{"formula": "YHf3N4", "sg": "C2/m", "xc": "r²SCAN", "bulk elastic modulus [GPa]": 249}
{"formula": "Zr3ZnGa3", "sg": "Cmcm", "case": "(112) surface", "xc": "r²SCAN", "surface energy per unit area [J/m2]": 1.73}